Simulation summary

r²SCAN+rVV10 predicts that orpiment (As2S3) has a √⟨u²⟩ per Cartesian component for As at 0 K of 0.047 Å and a √⟨u²⟩ per Cartesian component for S at 0 K of 0.058 Å.
r²SCAN+rVV10 predicts that CsTbSiS4 (space group #19) has a √⟨u²⟩ per Cartesian component for Cs at 0 K of 0.051 Å, a √⟨u²⟩ per Cartesian component for Tb at 0 K of 0.037 Å, a √⟨u²⟩ per Cartesian component for Si at 0 K of 0.049 Å and a √⟨u²⟩ per Cartesian component for S at 0 K of 0.054 Å.